Manganese replacing germanium in zincblende GeSi (F-43m, no. 216) (ordered structure, neutral charge state, 3 unpaired electrons) was studied in r²SCAN + T-matrix and Boltzmann transport (remark: this method missed its lab check; leaves out scattering by the defect's spin or reorientation; rough, as its electronic state depends on the k-points; the real, disordered material conducts heat much less well), where its lattice thermal conductivity at 300 K (1e17 defects/cm³) equals 124 W/(m K), its lattice thermal conductivity at 300 K (1e18 defects/cm³) equals 107 W/(m K), its lattice thermal conductivity at 300 K (1e19 defects/cm³) equals 69.8 W/(m K), its lattice thermal conductivity at 300 K (1e20 defects/cm³) equals 28.3 W/(m K) and its lattice thermal conductivity at 300 K (1e21 defects/cm³) equals 8.41 W/(m K).
Within PBEsol (partly with r²SCAN force constants) + T-matrix and Boltzmann transport, interstitial nickel in cubic BP (charge state q = 0) (remark: the same calculation in r2SCAN missed its lab check) is found to have a lattice thermal conductivity at 300 K (1e17 defects/cm³) of 492 W/(m K), a lattice thermal conductivity at 300 K (1e18 defects/cm³) of 473 W/(m K), a lattice thermal conductivity at 300 K (1e19 defects/cm³) of 392 W/(m K), a lattice thermal conductivity at 300 K (1e20 defects/cm³) of 209 W/(m K) and a lattice thermal conductivity at 300 K (1e21 defects/cm³) of 63.8 W/(m K).